First-principles data

With r2SCAN+U+rVV10 shifted to the HSE06 gap, we obtain for KScCrCl6 in C2/c a zero-frequency electronic refractive index of 1.70, an ε∞ of 2.88, a n at 589 nm of 1.73, an optical anisotropy Δn in the long-wavelength limit of 0.049, a birefringence at 589 nm of 0.057 and an Abbe number (νd) of 34.

Calculations on Br8KLa2Li in P2/m with r2SCAN+rVV10 shifted to the HSE06 gap yield a zero-frequency electronic refractive index of 1.81, an ε∞ of 3.27, a n at 589 nm of 1.85, an optical anisotropy Δn in the long-wavelength limit of 0.082, a birefringence at 589 nm of 0.093 and an Abbe number (νd) of 27.

Calculations on CaO6Ta2 in C2/m with r2SCAN shifted to the HSE06 gap yield a zero-frequency electronic refractive index of 1.93, an ε∞ of 3.71, a n at 589 nm of 1.96, an optical anisotropy Δn in the long-wavelength limit of 0.138, a birefringence at 589 nm of 0.147 and an Abbe number (νd) of 42.

Calculations on CaB2O(OH)6·2H2O in P-1 with r2SCAN+rVV10 shifted to the HSE06 gap yield a zero-frequency electronic refractive index of 1.54, an ε∞ of 2.37, a n at 589 nm of 1.55, an optical anisotropy Δn in the long-wavelength limit of 0.024, a birefringence at 589 nm of 0.024 and an Abbe number (νd) of 90. In experiments on it, the refractive index is 1.531 (pentahydroborite, at 589 nm, least principal value).

Calculations on AuGaTe4Zn2 in I-42m with r2SCAN+rVV10 shifted to the HSE06 gap yield a zero-frequency electronic refractive index of 3.08, an ε∞ of 9.48, a n at 589 nm of 3.64, an optical anisotropy Δn in the long-wavelength limit of 0.036, a birefringence at 589 nm of 0.088 and an absorption threshold for vertical transitions at α = 1 μm⁻¹ of 1.37 eV.

Calculations on SrCeO3 in Pnma with r2SCAN shifted to the HSE06 gap yield a zero-frequency electronic refractive index of 2.03, an ε∞ of 4.11, a n at 589 nm of 2.08, an optical anisotropy Δn in the long-wavelength limit of 0.020, a birefringence at 589 nm of 0.021 and an Abbe number (νd) of 25.

With r2SCAN shifted to the HSE06 gap+SOC, we obtain for Br4CsOPa in C2/m a zero-frequency electronic refractive index of 1.87, an ε∞ of 3.51, a n at 589 nm of 1.92, an optical anisotropy Δn in the long-wavelength limit of 0.124, a birefringence at 589 nm of 0.150 and an Abbe number (νd) of 23.

Calculations on Nd(SO4)Cl in P21/c with r2SCAN shifted to the HSE06 gap yield a zero-frequency electronic refractive index of 1.78, an ε∞ of 3.16, a n at 589 nm of 1.80, an optical anisotropy Δn in the long-wavelength limit of 0.030, a birefringence at 589 nm of 0.032 and an Abbe number (νd) of 53.

With r2SCAN+rVV10 shifted to the HSE06 gap, we obtain for AgF6P in R-3m a zero-frequency electronic refractive index of 1.49, an ε∞ of 2.22, a n at 589 nm of 1.50, an optical anisotropy Δn in the long-wavelength limit of 0.010, a birefringence at 589 nm of 0.010 and an Abbe number (νd) of 110.

With r2SCAN+U+rVV10 shifted to the HSE06 gap, we obtain for Rb4NiSbCl12 in Cmmm a zero-frequency electronic refractive index of 2.06, an ε∞ of 4.23, a n at 589 nm of 1.58, an optical anisotropy Δn in the long-wavelength limit of 0.279, a birefringence at 589 nm of 0.746 and an absorption threshold for vertical transitions at α = 1 μm⁻¹ of 1.28 eV.

Calculations on KGeH2F8 in P-1 with r2SCAN shifted to the HSE06 gap yield a zero-frequency electronic refractive index of 1.46, an ε∞ of 2.14, a n at 589 nm of 1.53, an optical anisotropy Δn in the long-wavelength limit of 0.268, a birefringence at 589 nm of 0.375 and an Abbe number (νd) of 6.2.

With r2SCAN+rVV10 shifted to the HSE06 gap, we obtain for Na2SrNpCl8 in P2/m a zero-frequency electronic refractive index of 1.70, an ε∞ of 2.90, a n at 589 nm of 1.74, an optical anisotropy Δn in the long-wavelength limit of 0.038, a birefringence at 589 nm of 0.040 and an Abbe number (νd) of 25.